Crystal & Symmetry & System & Functional & Remark & Calculated band gap Eg [eV] & observed \\
\hline
Ag8In3 & C2/m & +3.6% shear strain between [100] and [010] & DFT (LDA) & - & 0.00 & - \\
rhombohedral NiSiP2 & R3m, No. 160 & - & BEEF-vdW & - & 0.00 & - \\
bixbyite Ni2O3 & - & - & hybrid DFT (HSE06) & doubtful: the run may have ended in a false, metastable or unconverged electronic or spin state & 0.00 & - \\
CuZnAlO3 & P3m1 & - & HSE06+D3(BJ) & - & 1.65 & - \\
Si5C & P2/m & -2.25% biaxial strain in the (001) plane & DFT (r2SCAN) & - & 0.00 & - \\
tetragonal ordered CdSe0.5Te0.5 & P4/nmm, No. 129 & +3% axial strain in the [100] direction & DFT (r2SCAN) & - & 0.00 & - \\
monoclinic B2S2O9 & C2, No. 5 & - & HSE06+D3 & - & 9.33 & - \\
monoclinic C2H8ClN & C2/m, No. 12 & - & ωB97X & - & 11.49 & - \\
trigonal SrHfTeO6 & P312, No. 149 & - & hybrid DFT (HSE06) & - & 4.72 & - \\
Cd2HgSe3 & Imm2 & - & GW (G0W0 from HSE06) & - & 1.05 & - \\
rhombohedral Nb2Co3Cu & R-3m, No. 166 & (10-10)-plane biaxial strain: +2%, cell clamped out of plane & DFT (LDA) & - & 0.00 & - \\
Cu & - & - & HLE17 & - & 0.00 & band gap = 0 eV (a metal, no gap) \\
Nb2WTa5 & Imm2 & - & hybrid DFT (HSE06) & - & 0.00 & - \\
orthorhombic ScAuSn & Pnma, No. 62 & - & HSEsol & - & 0.00 & - \\
Sn2SeTe & - & sheet, +2.4% biaxial strain in its plane & HSE12 & - & 1.24 & - \\
cubic LiInSi & F-43m, No. 216 & - & DFT (PBEsol) & doubtful: the gap is so narrow that the bands may be crossed or inverted & 0.09 & - \\
tetragonal W2Ru & I4/mmm, No. 139 & - & DFT (LDA) & - & 0.00 & - \\
cubic CuIr7 & Fm-3m, No. 225 & - & optB88-vdW & - & 0.00 & - \\
tetragonal TiNi2Ga & P4/mmm, No. 123 & -1.6% (001) biaxial strain & DFT (LDA) & - & 0.00 & - \\
orthorhombic MgZn4Se4Te & Imm2, No. 44 & - & hybrid DFT (HSE06) & - & 2.22 & - \\
tetragonal CdZn2O3 & I-4m2, No. 119 & using the MgZn2O3 cell parameters & GW (G0W0 from PBE) & - & 1.03 & - \\
orthorhombic Li3AgI4 & Fmm2, No. 42 & - & DSH & - & 5.77 & - \\
monoclinic Fe5Pt2 & C2/m, No. 12 & - & DFT (r2SCAN) & - & 0.00 & - \\
orthorhombic BaY2Hg4 & Immm, No. 71 & - & r2SCAN+SOC & - & 0.00 & - \\